r2SCAN meta-GGA gives Y8NiGa2 (C2/m) an average QTAIM atomic volume of Y of 22.7 Å^3, an average QTAIM atomic volume of Ni of 35.9 Å^3 and an average QTAIM atomic volume of Ga of 37.4 Å^3.
r2SCAN+rVV10 gives Rb₃K₃PuBr₈ (No. 166) a formation energy relative to the convex hull of 29 meV/atom, a cohesive energy (E_coh) of 3.31 eV per atom and a density of 3.52 g/cm3.
r2SCAN meta-GGA predicts that Ta₃Cr₃C (No. 227) has a density of states at the Fermi level with spin-orbit coupling of 0.14 per eV per atom and a cohesive energy including spin-orbit coupling of 6.02 eV per atom.
r2SCAN shifted to the HSE06 gap predicts that Ba₃O₂(AsO₄) (No. 36) has a refractive index at 589 nm for light polarized along a of 1.80, an index of refraction along b at a wavelength of 589 nm of 1.78 and an index of refraction along c at a wavelength of 589 nm of 0.78.